First-principles data

## added bromine atom in amorphous Ti37Al27C36, in one cell, at the most stable site, with nearby atoms Al 2.51, Ti 2.62, Ti 2.66, Ti 2.74 Å away
r2SCAN meta-GGA results
remark: a most stable site has a host atom moved to another place, and a lower one may have been missed; a learned potential made the glass
approximate partial volume of Br: 28.3 Å³
maximum atomic displacement in the host (occurring for C): 3.47 Å